AgPt$_2$Zn (Pmmm); DFT (LDA) (remark: doubtful: it includes the strain energy of another functional's geometry); enthalpy of formation: -0.2 eV atom⁻¹